When monoclinic LiInI<sub>4</sub> [No. 14] is calculated with r2SCAN+rVV10 shifted to the HSE06 gap, the E<sub>onset</sub> (direct absorption, α = 1/μm) is 3.23 eV, the calculated onset–gap separation (E<sub>onset</sub> − E<sub>gap</sub>) is 0.04 eV, the E<sub>onset</sub> (direct absorption, α = 10/μm) is 3.64 eV, the direct absorption coefficient at 589 nm is 0.00 per μm and the ideal solar cell efficiency η (thickness L = 0.5 μm, direct absorption) is 2.6 %. We ran r2SCAN on orthorhombic BaSrInSn [No. 38] and found that its Sr quadrupolar coupling magnitude is 10.3 MHz, its maximum strontium nuclear quadrupole resonance (NQR) frequency is 1.63 MHz, its main component V<sub>zz</sub> of the EFG tensor at In is -3.39 ×10²¹ V/m², its In quadrupolar asymmetry parameter η<sub>Q</sub> is 0.53, its In quadrupolar coupling magnitude is 63.3 MHz and its maximum indium nuclear quadrupole resonance (NQR) frequency is 10.3 MHz. We ran r2SCAN on hexagonal BaPt<sub>3</sub>Ga<sub>2</sub> [No. 191] and found that its number of 4p electrons per gallium atom in filled states is 2.3 and its barycentre of the filled part of the Ga 4p band referenced to the Fermi energy is -4.00 eV. We ran r2SCAN+U+rVV10 on triclinic CuCoBrCl<sub>3</sub> [No. 1] and found that its Cu magnetic moment is 0.56 Bohr magnetons, its Co magnetic moment is 2.61 Bohr magnetons and its Br magnetic moment is 0.13 Bohr magnetons.